Al₃AsSb₂ [Imm2], +2.4% (001) biaxial strain
functional: DFT (LDA)
lattice constant a: 4.325 Å
lattice constant b: 12.96 Å
lattice constant c: 5.805 Å
density: 4.077 g/cm³
mean distance to the nearest neighbour: 2.539 Å
shortest distance from Sb to its first shell of neighbours: 2.652 Å